Simulation summary

[r²SCAN] MnSe in P63mc (remark: without LO-TO splitting): top zone-centre optical mode = 214 cm^-1
[r²SCAN] LiCa3RuO6 in R-3c, No. 167 (remark: without LO-TO splitting): top zone-centre optical mode = 717 cm^-1